| Crystal | Space group | Method | Calculated band gap [eV] |
|---|---|---|---|
| BaCd<sub>2</sub>C<sub>3</sub>N<sub>6</sub> | C2/m | GW (G0W0 from PBEsol) | 3.76 |